First-principles data

compound & symmetry & case & method & computed band gap [eV] \\
\hline
monoclinic NbSe2Ta2Te4 & Cm, No. 8 & -1.5% axial strain in the [001] direction & LDA & 0.0 \\
orthorhombic Ca2In & Pnma, No. 62 & -1% (001) biaxial strain & PBE+D3(BJ) & 0.0 \\